First-principles data

We ran harmonic transition-state theory on RPBE//rev-vdW-DF2 on *CCHCH2CH(O)CHC + *O → *CCHCH(O)CH2CC + *OH on W(110) and found that its log10 k_fwd (s⁻¹ per site, unit coverages) at 200 °C is -4.1, its log10 k_fwd (s⁻¹ per site, unit coverages) at 300 °C is -1.1, its log10 k_fwd (s⁻¹ per site, unit coverages) at 400 °C is 1.0 and its log10 k_b (s⁻¹ per site, unit coverages) at 300 °C is 2.7.

We ran harmonic transition-state theory on rev-vdW-DF2 on *NH2 + *O → *NH + *OH on Ru(10-11) (remark: this method missed its lab check on barriers; the barrier may be too low, as DFT didn't follow the whole path) and found that its log10 k_fwd (s⁻¹ per site, unit coverages) at 200 °C is 4.2, its log10 k_fwd (s⁻¹ per site, unit coverages) at 300 °C is 5.7, its log10 k_fwd (s⁻¹ per site, unit coverages) at 400 °C is 6.8 and its log10 k_b (s⁻¹ per site, unit coverages) at 300 °C is 4.7.

We ran harmonic transition-state theory on rev-vdW-DF2 on *CH3C(O)CC(CH3)O + *O → *CH3C(O)CC(CH2)O + *OH on Mo(110) (remark: this method missed its lab check on barriers) and found that its log10 k_fwd (s⁻¹ per site, unit coverages) at 200 °C is -1.7, its log10 k_fwd (s⁻¹ per site, unit coverages) at 300 °C is 0.6, its log10 k_fwd (s⁻¹ per site, unit coverages) at 400 °C is 2.3 and its log10 k_b (s⁻¹ per site, unit coverages) at 300 °C is 9.1.

We ran harmonic transition-state theory on optB88-vdW//rev-vdW-DF2 on the reaction dmbd* → CH3C(CH2)C(CH2)CH2* + H* on Ru/Si-terminated CsCl-type RuSi(110) (dmbd: 2,3-dimethylbutadiene) (remark: the same calculation in rev-vdW-DF2 missed its lab check on barriers) and found that its log10 k_f(200 °C) in s⁻¹ is 5.5, its log10 k_f(300 °C) in s⁻¹ is 6.9, its log10 k_f(400 °C) in s⁻¹ is 7.8, its log10 k_b (s⁻¹ per site, unit coverages) at 300 °C is 11.1 and its log10 of the reaction probability per gas-surface collision at 300 °C is -0.3.